Task: estimate the r2SCAN result for an In atom (with a share of the trapped electrons; neighbours O at 2.14, 2.22 and 2.39 Å; nearest metal Ga at 3.22 Å; 4.11 Å from the defect) at interstitial H (charge -1; as a hydroxyl; nearest metals Ga at 2.3 Å, Ga at 2.5 Å, In at 2.7 Å, In at 2.9 Å and Ga at 2.9 Å) in amorphous phase of InGaZnO₄ (3 K/ps quench) (remark: a learned potential made the glass; it may ionize in a larger cell; metals trap two of the electrons, and in HSE06 such forms are almost never as stable as charge +1; includes a lasting rearrangement of the glass).
Answer: change in atomic-sphere s occupancy Δn_s (same atom, with the defect minus without) 0.32